First-principles data

[DFT-PBEsol] Cs2PbBr4 (space group C2/m): G_VRH = 8.02 GPa, modulus of elasticity (Hill average) = 20.57 GPa, polycrystalline Poisson's ratio ν (Hill average) = 0.281, polycrystalline P-wave velocity = 2.325 km/s, transverse elastic wave velocity in the polycrystal = 1.282 km/s
[MACE-MPA-0+D3(BJ) (machine-learned potential)] rhombohedral strontium tungsten oxide (Sr3W2O9) (space group No. 166): G_VRH = 66.25 GPa, modulus of elasticity (Hill average) = 168.6 GPa, C11 = 241.1 GPa, C12 = 82.99 GPa, C13 = 73.07 GPa, C33 = 182.0 GPa
[MACE-MPA-0 (machine-learned potential)] trigonal Sn3Ge8C (space group No. 156): G_VRH = 24.55 GPa, modulus of elasticity (Hill average) = 64.34 GPa, C11 = 87.17 GPa, C12 = 39.17 GPa, C13 = 37.03 GPa, C33 = 111.1 GPa
[MACE-MPA-0 (machine-learned potential)] cubic intermetallic ZrRuNiMg (space group No. 216): G_VRH = 51.58 GPa, modulus of elasticity (Hill average) = 137.1 GPa, C11 = 179.6 GPa, C12 = 110.3 GPa, C44 = 67.38 GPa, polycrystalline Poisson's ratio ν (Hill average) = 0.329
[PET-OMAD-S (machine-learned potential)] monoclinic GeTiO4 (space group No. 13): G_VRH = 107.7 GPa, modulus of elasticity (Hill average) = 279.0 GPa, polycrystalline Poisson's ratio ν (Hill average) = 0.296, polycrystalline P-wave velocity = 8.392 km/s, transverse elastic wave velocity in the polycrystal = 4.519 km/s, Debye temperature Θ_D from the average sound velocity = 704.6 K
[SevenNet-l3i5 (machine-learned potential)] Hf2NbAlC4 (space group Pmmm): G_VRH = 143.2 GPa, modulus of elasticity (Hill average) = 355.5 GPa, polycrystalline Poisson's ratio ν (Hill average) = 0.242, polycrystalline P-wave velocity = 6.732 km/s, transverse elastic wave velocity in the polycrystal = 3.928 km/s, Debye temperature Θ_D from the average sound velocity = 570.7 K
[PET-OMat-S (machine-learned potential)] HfPdNi2Ge2 (space group P4mm): G_VRH = 38.18 GPa, modulus of elasticity (Hill average) = 105.7 GPa, C11 = 181.1 GPa, C12 = 120.3 GPa, C13 = 139.6 GPa, C33 = 223.2 GPa
[PET-OMat-S (machine-learned potential)] CdHg2S3 (space group Imm2): G_VRH = 17.31 GPa, modulus of elasticity (Hill average) = 46.57 GPa, polycrystalline Poisson's ratio ν (Hill average) = 0.345, polycrystalline P-wave velocity = 3.402 km/s, transverse elastic wave velocity in the polycrystal = 1.655 km/s, Debye temperature Θ_D from the average sound velocity = 185.2 K